Compound & Symmetry & Theory & Energy of formation [eV/atom] \\
\hline
Li2HfS3 & C2/c & r2SCAN & -1.72 \\
needle-like strontium hafnium selenide & - & r2SCAN+rVV10 & -1.86 \\